First-principles data

When trigonal Cu2Li5Ge2 (space group P-3m1, trigonal) is calculated with r²SCAN+rVV10, from the optical spectrum, the plasma energy of the free electrons is 4.62 eV.

When BaPr2Zn4S8 (space group P2/m) is calculated with r²SCAN, the bulk modulus is 52 GPa.

In the lab, NbTe2 (hexagonal) shows a density of 7.6 g/cm³ (298 K). When monoclinic NbTe2 (space group C2/m, monoclinic) is calculated with vdW-DF3-opt2, the density is 7.36 g/cm³ and the states at Fermi level is 0.519 per eV per atom.

When orthorhombic TaSeCl3 (space group Cmce, orthorhombic) is calculated with r²SCAN+rVV10, the formation energy is -1.34 eV/atom.

We ran r²SCAN on LiBaSnGe (space group Cmcm) and found that its net magnetic moment is 0.00 μB/atom.

We ran r²SCAN+rVV10 on monoclinic NiK2P (space group P21/m, monoclinic) (remark: the magnetic order is undecided) and found that its largest atomic moment is 0.24 μB, its magnetisation is 0.00 T, its size of the spin polarisation at Fermi level is 0.0 % and its lead of parallel spins over the best other order is -1.8 meV per magnetic atom.

We ran r²SCAN+rVV10 on tetragonal Ti2CSb2 (space group I4/mmm, tetragonal) and found that its density is 5.35 g/cm³, its energy above competing phases is 531 meV/atom, its cohesive energy is 4.77 eV/atom and its states at Fermi level is 0.40 per eV per atom.

When BaZnAsP (space group P4/nmm) is calculated with r²SCAN+rVV10, the net magnetic moment is 0.00 μB/atom.